{"formula": "double perovskite LiLa2ReO6", "case": "neutral V_O (site 2 of 3), simulation box of 40 atoms", "xc": "MS0", "net spin magnetic moment per cell [μB]": 8, "largest atomic spin magnetic moment [μB]": 2.083}
{"formula": "NaAuO2", "sg": "Cmcm", "case": "Mg substituting for Au, 1 in 8", "xc": "HLE16", "net spin magnetic moment per cell [μB]": 1.003, "largest atomic spin magnetic moment [μB]": 0.151}